Calculations on BaSrHf2O6 (Fm-3m, no. 225) with HSE06@PBE yield a theoretical band gap of 5.46 eV.